Task: estimate the r²SCAN result for PtCuSi (F-43m).
Answer: states at Fermi level with spin-orbit coupling 0.40 per eV per atom and cohesive energy with spin-orbit coupling 4.95 eV/atom

Q: What does r²SCAN+rVV10 give for Fr2EuH4 (I4/mmm)?
A: The nearest neighbours (Eu–H) is 2.37 Å and the nearest neighbours (Fr–H) is 3.14 Å.

Task: estimate the r²SCAN result for Cu<sub>12</sub>VAs<sub>3</sub>S<sub>16</sub> (R3c).
Answer: quadrupole coupling size (As) 26.8 MHz and highest NQR line (As) 13.4 MHz

Task: estimate the r²SCAN result for CrPd2Pt (P4/mmm).
Answer: net magnetic moment 0.00 μB/atom

Task: estimate the r²SCAN+U+rVV10 result for Cd5MnCl12 (C2/m).
Answer: energy above hull 2 meV/atom and density 3.95 g/cm³

Q: What does r²SCAN give for HgZn<sub>2</sub>S<sub>3</sub> (Fdd2)?
A: The electron density of states mass is 0.16 m_e, the effective density of conduction states at 300 K is 1.6e+18 per cm³, the distance to the next conduction band is 1.35 eV, the hole mass is 0.82 m_e, the hole density of states mass is 1.6 m_e and the effective density of valence states at 300 K is 5.1e+19 per cm³.

Task: estimate the r²SCAN+rVV10 result for the 121Sb Mössbauer spectrum of RbAgSbCl6 (P312).
Answer: isomer shift against InSb (Sb) -4.45 mm/s, quadrupole coupling (Sb) 0.09 mm/s, field gradient Vzz (Sb) -0.197 ×10²¹ V/m² and field gradient's asymmetry (Sb) 0.00

Task: estimate the r²SCAN result for La2Mg16Ru (R3m).
Answer: field gradient Vzz (Ru) 16.4 ×10²¹ V/m², field gradient's asymmetry (Ru) 0.00, quadrupole coupling size (Ru) 182 MHz and highest NQR line (Ru) 54.7 MHz

Task: estimate the r²SCAN+rVV10 result for LiICl<sub>6</sub> (C2/m).
Answer: mean electron effective mass 1.10 m_e

Q: What does r²SCAN give for SrIrPdSi<sub>2</sub> (I-4m2)?
A: The states at the Fermi level per eV per atom of its element (Sr 4d) is 0.41, the states at the Fermi level per eV per atom of its element (Ir 5d) is 0.82, the states at the Fermi level per eV per atom of its element (Pd 4d) is 0.45 and the states at the Fermi level per eV per atom of its element (Si 3p) is 0.40.

Task: estimate the r²SCAN result for Y6Rh5Au (Cmmm).
Answer: permittivity at 633 nm (ε1) -5.1 and permittivity at 633 nm (ε2) 9.2

Q: What does r²SCAN give for Rb<sub>2</sub>(O<sub>2</sub>)(OH) (Fmmm)?
A: The mean electron effective mass is 6.30 m_e.